{"formula": "OH-terminated amorphous SiO2 (4.1 OH/nm²)", "case": "reaction O-H* + SiH3(NSi2H6) → O-SiH2(NSi2H6)* + H2 (first ligand exchange), 1.45 nm² supercell", "xc": "transition-state theory on r2SCAN+rVV10", "remark": "this method missed its lab check on barriers; one patch of a glass that a learned potential made", "log rate (base 10, s⁻¹ per free site) with the gas at 1 Torr as the initial state, at 100 °C": -9.0, "log rate (base 10, s⁻¹ per free site) with the gas at 1 Torr as the initial state, at 200 °C": -7.3, "log rate (base 10, s⁻¹ per free site) with the gas at 1 Torr as the initial state, at 300 °C": -6.2, "log rate (base 10, s⁻¹ per free site) with the gas at 1 Torr as the initial state, at 400 °C": -5.3, "log10(k/s⁻¹) from the adsorbed state at 100 °C": -5.1, "log10(k/s⁻¹) from the adsorbed state at 200 °C": -1.6}
{"formula": "hydrogen-passivated Si(100)-2×1 surface with one hydrogen atom on each dimer atom", "case": "etch step (*Si)2(*SiH)SiF + HF(g) → (*Si)2SiF2 + *SiH2 (HF breaking the Si-Si dimer bond; biaxially strained by +2%), cell area 1.23 nm²", "xc": "transition-state theory on HSE06-D3(BJ)//r2SCAN+rVV10 with a ωB97M-V cluster correction", "remark": "r2SCAN+rVV10 missed its lab check on barriers", "log10 of the rate of passage through the TS in s⁻¹ per free site from the gas-phase reactant at 1 Torr and 25 °C": -16.8, "log10 of the rate of passage through the TS in s⁻¹ per free site from the gas-phase reactant at 1 Torr and 250 °C": -8.2, "log10 of the rate of passage through the TS in s⁻¹ per free site from the gas-phase reactant at 1 Torr and 600 °C": -3.6, "log10(k/s⁻¹) for barrier crossing from the adsorbed state at 25 °C": -12.4, "log10(k/s⁻¹) for barrier crossing from the adsorbed state at 250 °C": -1.7, "log10(k/s⁻¹) for barrier crossing from the adsorbed state at 600 °C": 3.9}
{"formula": "hydroxylated monoclinic ZrO2(-111) with 4.5×10¹⁴ cm⁻² bridging OH groups", "case": "reaction O-Hf(C5H5)(NMe2)2* + H2O → O-Hf(C5H5)(NMe2)(OH)* + HNMe2 (co-reactant's ligand exchange; following O-H* + HfCp(NMe2)3 → O-Hf(C5H5)(NMe2)2* + HNMe2; the grafted Hf is bonded to two O of the surface), 1.33 nm² supercell", "xc": "transition-state theory on rev-vdW-DF2//r2SCAN+rVV10", "remark": "r2SCAN+rVV10 missed its lab check on barriers; a higher saddle may lie on the way; the barrier may be largely the molecule's release from another site", "log rate (base 10, s⁻¹ per free site) with the gas at 1 Torr as the initial state, at 200 °C": 4.1, "log rate (base 10, s⁻¹ per free site) with the gas at 1 Torr as the initial state, at 300 °C": 3.6, "log rate (base 10, s⁻¹ per free site) with the gas at 1 Torr as the initial state, at 400 °C": 3.3, "log10(k/s⁻¹) from the adsorbed state at 100 °C": 2.3, "log10(k/s⁻¹) from the adsorbed state at 200 °C": 4.5, "log10(k/s⁻¹) from the adsorbed state at 300 °C": 5.9}
{"formula": "Cl-terminated Ge(111)", "case": "reaction SiH3(g) + Cl* → SiH3Cl(g) (abstraction by a radical) at a surface Ge atom, 1.25 nm² supercell", "xc": "transition-state theory on r2SCAN+rVV10", "remark": "this method missed its lab check on barriers", "log rate (base 10, s⁻¹ per free site) with the gas at 1 Torr as the initial state, at 300 °C": 3.9, "log rate (base 10, s⁻¹ per free site) with the gas at 1 Torr as the initial state, at 400 °C": 4.0, "log rate (base 10, s⁻¹ per free site) with the gas at 1 Torr as the initial state, at 500 °C": 4.1}
{"formula": "otherwise uncovered (11-20) surface of GaN", "case": "reaction NH3(g) + C2H5* → NH2* + C2H6(g) (exchange with a surface group; the molecule's H atom bonds to the surface group's C atom, and the rest of the molecule stays on the surface) at a surface Ga atom, adjacent N-H group, surface supercell of 1.14 nm²", "xc": "transition-state theory on rev-vdW-DF2//r2SCAN+rVV10", "remark": "not checked against measurements", "log rate (base 10, s⁻¹ per free site) with the gas at 1 Torr as the initial state, at 700 °C": -0.1, "log rate (base 10, s⁻¹ per free site) with the gas at 1 Torr as the initial state, at 900 °C": 0.3, "log rate (base 10, s⁻¹ per free site) with the gas at 1 Torr as the initial state, at 1100 °C": 0.7, "log10(k/s⁻¹) from the adsorbed state at 700 °C": 4.2, "log10(k/s⁻¹) from the adsorbed state at 900 °C": 5.7, "log10(k/s⁻¹) from the adsorbed state at 1100 °C": 6.7}
{"formula": "InF3(01-12)", "case": "ligand transfer F* + HCl → Cl* + HF, which hands Cl to a top In atom (originally bonded to 6 F), 1.17 nm² cell", "xc": "transition-state theory on RPBE//r2SCAN+rVV10", "remark": "r2SCAN+rVV10 missed its lab check on barriers", "lg(r/s⁻¹) per free surface site at 250 °C, starting from the gas at a pressure of 1 Torr": 1.2, "lg(r/s⁻¹) per free surface site at 350 °C, starting from the gas at a pressure of 1 Torr": 1.5}
{"formula": "clean Si0.25Ge0.75(001) surface with (2×1) periodicity", "case": "reaction PH3(g) → PH2* + H* (dissociative adsorption) at the two atoms of one dimer (bare Si and bare Si), 2.51 nm² supercell", "xc": "transition-state theory on RPBE//r2SCAN+rVV10", "remark": "r2SCAN+rVV10 missed its lab check on barriers; one random arrangement of the alloy", "log rate (base 10, s⁻¹ per free site) with the gas at 1 Torr as the initial state, at 400 °C": 1.7, "log rate (base 10, s⁻¹ per free site) with the gas at 1 Torr as the initial state, at 500 °C": 1.8, "log10(k/s⁻¹) from the adsorbed state at 300 °C": 6.9, "log10(k/s⁻¹) from the adsorbed state at 400 °C": 7.8, "log10(k/s⁻¹) from the adsorbed state at 500 °C": 8.4}
{"formula": "clean InAs (110)", "case": "reaction Al(CH3)3(g) → Al(CH3)2* + CH3* (dissociative adsorption; Al(CH3)2 goes to the As atom and CH3 to the In atom) at two bonded surface atoms (bare In and bare As), 1.57 nm² supercell", "xc": "transition-state theory on r2SCAN+rVV10", "remark": "this method missed its lab check on barriers", "log rate (base 10, s⁻¹ per free site) with the gas at 1 Torr as the initial state, at 400 °C": 4.6, "log rate (base 10, s⁻¹ per free site) with the gas at 1 Torr as the initial state, at 550 °C": 3.8, "log rate (base 10, s⁻¹ per free site) with the gas at 1 Torr as the initial state, at 700 °C": 3.3, "log10(k/s⁻¹) from the adsorbed state at 400 °C": 8.8, "log10(k/s⁻¹) from the adsorbed state at 550 °C": 9.5, "log10(k/s⁻¹) from the adsorbed state at 700 °C": 10.1}
{"formula": "β-Si3N4(0001) surface with 6.0 Cl atoms and 6.0 NH groups per nm²", "case": "etch step (*N)2(*NH)SiCl + HCl(g) → (*N)2SiCl2···*NH2 (HCl adding across the Si-N back bond (to *NH)), cell area 1.50 nm²", "xc": "transition-state theory on r2SCAN+rVV10", "remark": "this method missed its lab check on barriers", "log10 of the rate of passage through the TS in s⁻¹ per free site from the gas-phase reactant at 1 Torr and 25 °C": -31.0, "log10 of the rate of passage through the TS in s⁻¹ per free site from the gas-phase reactant at 1 Torr and 250 °C": -16.9, "log10 of the rate of passage through the TS in s⁻¹ per free site from the gas-phase reactant at 1 Torr and 600 °C": -9.3, "log10(k/s⁻¹) for barrier crossing from the adsorbed state at 25 °C": -24.6, "log10(k/s⁻¹) for barrier crossing from the adsorbed state at 250 °C": -9.6}
{"formula": "otherwise H-saturated 4H-SiC(0001)", "case": "reaction H(g) + CH3* → CH4(g) (abstraction by a radical) at a surface Si atom, adjacent Si-H group, surface supercell of 0.98 nm²", "xc": "transition-state theory on RPBE//r2SCAN+rVV10", "remark": "r2SCAN+rVV10 missed its lab check on barriers", "log rate (base 10, s⁻¹ per free site) with the gas at 1 Torr as the initial state, at 1100 °C": 2.8, "log rate (base 10, s⁻¹ per free site) with the gas at 1 Torr as the initial state, at 1350 °C": 3.3, "log rate (base 10, s⁻¹ per free site) with the gas at 1 Torr as the initial state, at 1600 °C": 3.7}
{"formula": "H-terminated Al0.25Ga0.75N(0001) apart from the reaction site", "case": "reaction NH3(g) + CH3* → NH2* + CH4(g) (exchange with a surface group; the molecule's H atom bonds to the surface group's C atom, and the rest of the molecule stays on the surface) at a surface Ga atom, H on 3 of every 4 surface atoms, including a neighbouring Ga, 1.04 nm² slab cell", "xc": "transition-state theory on rev-vdW-DF2//r2SCAN+rVV10", "remark": "not checked against measurements; one random arrangement of the alloy", "log rate (base 10, s⁻¹ per free site) with the gas at 1 Torr as the initial state, at 700 °C": 3.5, "log rate (base 10, s⁻¹ per free site) with the gas at 1 Torr as the initial state, at 900 °C": 3.3, "log rate (base 10, s⁻¹ per free site) with the gas at 1 Torr as the initial state, at 1100 °C": 3.2, "log10(k/s⁻¹) from the adsorbed state at 700 °C": 5.9, "log10(k/s⁻¹) from the adsorbed state at 900 °C": 7.1, "log10(k/s⁻¹) from the adsorbed state at 1100 °C": 8.0}
{"formula": "bare In0.5Ga0.5As(110)", "case": "etch step *InCl2 + Cl2(g) → *InCl2-Cl + Cl (on 1 As and 1 In) (Cl2 splitting its Cl-Cl bond; once the site has reacted with 2 Cl2), 1.46 nm² cell", "xc": "transition-state theory on HSE06-D3(BJ)//r2SCAN+rVV10", "remark": "not checked against measurements; a barrierless path may exist; a lower path may exist; a surface atom is also pulled from its site; the alloy is an ordered stand-in; the saddle may be that of another motion", "lg(r/s⁻¹) per free surface site at 600 °C, starting from the gas at a pressure of 1 Torr": 4.1, "log10 k (k in s⁻¹) at 25 °C, starting from an intermediate": 4.8, "log10 k (k in s⁻¹) at 250 °C, starting from an intermediate": 7.9, "log10 k (k in s⁻¹) at 600 °C, starting from an intermediate": 9.6}
{"formula": "clean Si(001)-2x1", "case": "reaction PH3(g) → PH2* + H* (dissociative adsorption) at neighbouring atoms of two dimers in one row (bare Ge and bare Ge), 2.36 nm² supercell", "xc": "transition-state theory on RPBE//r2SCAN+rVV10", "remark": "r2SCAN+rVV10 missed its lab check on barriers; a higher saddle may lie on the way; the path was followed in a higher electronic state", "log rate (base 10, s⁻¹ per free site) with the gas at 1 Torr as the initial state, at 400 °C": -1.1, "log rate (base 10, s⁻¹ per free site) with the gas at 1 Torr as the initial state, at 600 °C": -0.2, "log rate (base 10, s⁻¹ per free site) with the gas at 1 Torr as the initial state, at 800 °C": 0.3, "log rate (base 10, s⁻¹ per free site) with the gas at 1 Torr as the initial state, at 1000 °C": 0.7}
{"formula": "diamond(111), with one H on each top C atom", "case": "reaction C-H* + HfCl4 → C-HfCl3* + HCl (ligand exchange on a hydrogen-ended surface), 0.88 nm² supercell", "xc": "transition-state theory on rev-vdW-DF2//r2SCAN+rVV10", "remark": "not checked against measurements", "log rate (base 10, s⁻¹ per free site) with the gas at 1 Torr as the initial state, at 100 °C": -42.8, "log rate (base 10, s⁻¹ per free site) with the gas at 1 Torr as the initial state, at 200 °C": -33.6, "log rate (base 10, s⁻¹ per free site) with the gas at 1 Torr as the initial state, at 300 °C": -27.5, "log rate (base 10, s⁻¹ per free site) with the gas at 1 Torr as the initial state, at 400 °C": -23.3, "log10(k/s⁻¹) from the adsorbed state at 100 °C": -35.2, "log10(k/s⁻¹) from the adsorbed state at 200 °C": -25.2}
{"formula": "clean GaAs(001) with the β2(2×4) reconstruction", "case": "reaction H2(g) → H* + H* (dissociative adsorption) at the two atoms of one dimer (bare As and bare As), one of the top dimers, in-plane cell area 2.55 nm²", "xc": "transition-state theory on rev-vdW-DF2//r2SCAN+rVV10", "remark": "r2SCAN+rVV10 missed its lab check on barriers", "log rate (base 10, s⁻¹ per free site) with the gas at 1 Torr as the initial state, at 400 °C": -13.0, "log rate (base 10, s⁻¹ per free site) with the gas at 1 Torr as the initial state, at 550 °C": -9.8, "log rate (base 10, s⁻¹ per free site) with the gas at 1 Torr as the initial state, at 700 °C": -7.6}
{"formula": "HfO2(-111) (monoclinic, fluorinated surface, 18.3 F/nm²)", "case": "ligand transfer F* + SiCl3(CH3) → Cl* + SiFCl2(CH3), which hands Cl to a top Hf atom (originally bonded to 5 F and 3 O), 1.31 nm² supercell", "xc": "transition-state theory on HSE06-D3(BJ)//r2SCAN+rVV10", "remark": "r2SCAN+rVV10 missed its lab check on barriers; the products lie above the transition state; the starting site has a lower form; the surface is metastable, as it has a lower form", "lg(r/s⁻¹) per free surface site at 150 °C, starting from the gas at a pressure of 1 Torr": -7.1, "lg(r/s⁻¹) per free surface site at 250 °C, starting from the gas at a pressure of 1 Torr": -5.7, "lg(r/s⁻¹) per free surface site at 350 °C, starting from the gas at a pressure of 1 Torr": -4.8, "log10(k/s⁻¹) from the adsorbed state at 150 °C": -2.1, "log10(k/s⁻¹) from the adsorbed state at 250 °C": 0.4, "log10(k/s⁻¹) from the adsorbed state at 350 °C": 2.1}